First-principles data

Compound & Space group & Case & Functional & Remark & Result \\
\hline
Li atom dissolved interstitially in amorphous W$_{64}$B$_{20}$N$_{16}$ & - & relaxed from the largest voids, mean over sites & r²SCAN & this method missed its lab check; a learned potential made the glass; the glass settled further at some sites; single hops understate the barrier to diffusion & min E$_m$ (single hop) 2.18 eV; solution energy at the easiest hop's saddle against bulk Li 1.82 eV \\
amorphous 5:1:6 indium-gallium-zinc oxide & - & In atom (bonded to 6 O; 3.96 Å from the defect) at interstitial H (charge +1; as a hydroxyl; nearest metals In at 2.6 Å, In at 2.7 Å, In at 2.7 Å, Zn at 2.9 Å and Ga at 2.9 Å) & r²SCAN & not checked against measurements; a learned potential made the glass; includes a lasting rearrangement of the glass; without the cell's charged background, about 0.2 eV higher per unit of positive charge; with the core hole its sign may differ & initial-state In 1s core-level shift (CLS) from the mean In binding energy in the defect-free film 0.06 eV; initial-state indium 1s core-electron binding energy minus that of the same atom without the defect 0.01 eV \\
an O vacancy near the interface of SiO2 on Si0.5Ge0.5(001) strained to Si & - & 5.7 Å into the amorphous SiO2 from interface 1, total charge 0, reaction: Si-Si + HF → Si-F + H-Si & HSE06 + transition-state theory with a kT/h prefactor & one path at one site in one model; not checked against measurements & log10 of the ZPE-corrected reverse rate constant in s⁻¹ at 125 °C -34.5; log10 of the ZPE-corrected reverse rate constant in s⁻¹ at 400 °C -14.9 \\
Ni$_2$Si (dinickel silicide) & Pnma, #62 & antimony diffusion by exchange with a vacancy, starting from Sb on Ni's site and a vacancy of Ni, whose lowest pair has Sb moved to Si's site, axes b < a < c & optB86b-vdW on r2SCAN geometries & not checked against measurements; the host rearranges differently round the pair and the lone vacancy & binding energy of the solute–vacancy pair (positive values mean binding) 0.68 eV \\
gas-phase oxidative addition Ru(Me-amd)2(CO) + N2H4 → Ru(Me-amd)2(NH2)2(CO) & - & Me-amd: N,N'-dimethylacetamidinate & r2SCAN-D4//ωB97X-D3(BJ) & the same calculation in ωB97M-V missed its lab check on activation energies; spin-contaminated & 298 K activation enthalpy for the singlet channel measured from the separated-reactant asymptote 103.9 kJ/mol \\
reaction Ti(CH2)(CH3)Cp2* → Ti(CH3)Cp2* + CH2* on N/Ti-terminated TiN(100) & - & - & RPBE//rev-vdW-DF2 & this method puts whole depositions too far uphill & Δ$_r$E for separately adsorbed species 1.31 eV \\
bare monoclinic HfO2(-111) & - & Cl atom (bonded to Mo, and to Hf of the surface; Cl-Mo 2.60 Å, Cl-surface Hf 2.65 Å) of intact adsorbed MoOCl4, coverage 0.76 per nm² & PBEsol ΔSCF on r2SCAN+rVV10 geometries & its lab check passed, but had no case like this & binding energy E$_b$ of the chlorine 2p3/2 level with respect to the vacuum level of the surface without adsorbates (calibrated to one measured line) 203.79 eV \\
the reaction Ni(CO)4* → Ni(CO)3* + CO* on Si-terminated NiSi2(111) precovered with 15.6 Si per nm² & - & 1.15 nm² cell & RPBE//rev-vdW-DF2 & the reactant is unbound in this method, so this means little & activation barrier relative to the adsorbed reactant 1.08 eV \\
MgO & Fm-3m & Co on Mg's site, charge +2, spin 1/2, about D3d symmetry, nucleus: Co with 6 O at 1.92 Å, part of the defect and with the most spin & DD-PBE0 on HSE06 geometries & - & spin-up minus spin-down electron count in the atom's Voronoi cell 1.317 electrons \\
interstitial H in amorphous In-Ga-Sn-Zn oxide (In:Ga:Sn:Zn = 2:1:1:2) & - & 145-atom sample no. 4 & r2SCAN + transition-state theory & a learned potential made the glass; the activation energy is too high, to judge by measurements on In-Ga-Zn oxides & activation energy for defect diffusion (charge +1, 100–400 °C) 1.25 eV; log₁₀(D₀ / cm² s⁻¹) for charge state +1, 100–400 °C -1.2 \\
Si0.5Ge0.5(100)-(2×1), with one H on each dimer atom & - & etch step (*Si)2Si(OH)2 + H2O(g) + H2O(g) → (*Si)Si(OH)3 + *SiH + H2O(g) (H2O breaking the Si-Si back bond, with a second H2O as the proton's relay; once the site has reacted with 1 H2O), at the Si that starts bonded to O at 1.64, O at 1.65, Si at 2.36 and Si at 2.36 Å, whose 2.36 Å bond breaks, 1.22 nm² cell & transition-state theory on RPBE//r2SCAN+rVV10 & r2SCAN+rVV10 missed its lab check on barriers; one random arrangement of the alloy & log10 of the rate constant in s⁻¹ for reaction from the adsorbed state at 25 °C -19.4; log10 of the rate constant in s⁻¹ for reaction from the adsorbed state at 250 °C -6.3; log10 of the rate constant in s⁻¹ for reaction from the adsorbed state at 600 °C 0.5 \\
Mo(PF$_3$)$_6$ adsorbate on a tetragonal MoSi$_2$(112) slab with Si termination and a pre-existing Cl adlayer of 2.4 atoms nm⁻² & - & 1.65 nm² cell & r2SCAN+rVV10//rev-vdW-DF2 & the same calculation in rev-vdW-DF2 missed its lab check on clean surfaces & adsorption energy E$_{ads}$ (negative = bound) -0.74 eV; change in adsorption energy relative to the clean surface (positive = weaker binding) -0.10 eV \\